Simulation summary

| formula | theory | work of separation (WoS) [J m-2] | shortest interatomic distance across the interface [Å] | interface dipole Δ [eV] |
|---|---|---|---|---|
| R-3c AlF3(10-14) on Fd-3m Si(110) | r²SCAN+rVV10 | 0.792 | 1.76 | 1.26 |